Calculations on bis(tert-butylimido)bis(dimethylamido)molybdenum adsorbed on O-terminated TiN(111) with 1 ML O on the sites of the next N layer and H on 1/3 of the O atoms (cell footprint 1.62 nm²) with r2SCAN+rVV10 yield a change in the cell's dipole moment on adsorption (positive if its positive end points outward) of 0.65 e Å, a change in work function on adsorption of -0.72 eV, a zero-point correction to the adsorption energy of 0.01 eV and a harmonic entropy of adsorption (250 °C, 1 bar) of -240 J/(mol K).